PBEsol run on stannite Cu2HgSnSe4 (#121) finished: energy of formation = -0.26 eV per atom
HSE06 run on LiHfRhSi (#216) finished: volume = 14.1 Å³ per atom
HSE06 run on Ca2HfZrSbP3 (#6), -1% biaxial strain in the (001) plane finished: volume = 22.4 Å³ per atom
PBEsol run on Sr2AlNbO6 (strontium aluminum niobate) (#87), +2.4% uniaxial strain along [110], other dimensions held finished: energy relative to the unstrained cell = 5.918 meV/atom, uniaxial stress, positive in tension = 6.482 GPa
PET-MAD-S 1.6 (machine-learned potential) run on Ag2AlGaSe2Te2 (C2) finished: lowest optical phonon at the zone centre (negative if imaginary) = 25.70 cm⁻¹
PET-OMAD-S (machine-learned potential) run on In7NP6 (I-4m2) finished: shear modulus (Hill average) = 32.50 GPa, Young's modulus (Hill average) = 84.70 GPa, elastic constant C11 = 124.0 GPa, elastic constant C12 = 35.63 GPa, elastic constant C13 = 57.55 GPa, elastic constant C33 = 95.71 GPa
PBEsol run on V6GeSi (#200) finished: volume = 12.8 Å³ per atom
HISS run on NiSn2 (#225) finished: longitudinal speed of sound in a polycrystal = 4.297 km/s, transverse speed of sound in a polycrystal = 2.189 km/s, elastic Debye temperature = 271.1 K
r2SCAN run on Cd4SnSe5 (#139), +2% uniaxial strain along [110], other dimensions held finished: mean distance to the nearest neighbour = 2.829 Å, shortest distance from Sn to its first shell of neighbours = 2.875 Å, longest distance from Sn to its first shell of neighbours = 2.943 Å
B1WC run on Mg4ZnSe5 (#160) finished: theoretical band gap = 2.92 eV
r2SCAN run on In3AlP3As (R3m) finished: energy of formation = -0.44 eV per atom
r2SCAN run on Ba4As (#221) finished: density of states within about 0.2 eV of the Fermi level = 0.991 states/eV per atom, Drude plasma energy (mean over directions) = 2.075 eV, resistivity times mean free path, ρλ (mean over directions) = 33.45 10⁻¹⁶ Ω m²
PBEsol run on Mg2SSe (#115), -1.2% uniaxial strain along [001] finished: energy relative to the unstrained cell = 0.264 meV/atom, uniaxial stress, positive in tension = -0.278 GPa
HSE06 run on LaCrSi2 (#63) (remark: not the ground state) finished: lowest optical phonon at the zone centre (negative if imaginary) = 104.7 cm⁻¹
WC run on Ba2Ta2O7 (#74), on the lattice of Ba2Bi2O7 finished: theoretical smallest direct gap = 3.001 eV
MS2 run on RbKMg2As2 (#99) (remark: doubtful: it includes the strain energy of another functional's geometry) finished: energy of formation = -0.72 eV per atom